First-principles data

interstitial C near the interface of SiO2 with the ±c faces of 4H-SiC (6.8 Å deep in the 4H-SiC from interface 1, Si face (0001) in contact with SiO2, bonds to 1 C + 2 Si in charge state +2, to 1 C + 3 Si in charge state -2) was studied in HISS (remark: one site in one model; shallow levels aren't counted; a lower state of another sort isn't counted), where its stable charge state q at EF = EV (4H-SiC) equals 2 e and its thermodynamically stable charge state with the Fermi level at the 4H-SiC CBM equals -2 e.